When CHNH* → CH* + NH* on the Si-terminated (101̄1) surface of hexagonal MoSi₂ is calculated with harmonic transition-state theory on optB88-vdW//rev-vdW-DF2 (remark: the same calculation in rev-vdW-DF2 missed its lab check on barriers; the barrier may be too low, as DFT didn't follow the whole path), the log10 of the forward rate coefficient in s⁻¹ at 200 °C is 2.7, the log10 of the forward rate coefficient in s⁻¹ at 300 °C is 4.6, the log10 of the forward rate coefficient in s⁻¹ at 400 °C is 5.9 and the log10 of the reverse rate constant in s⁻¹ at 300 °C, per site at unit coverages is 0.9.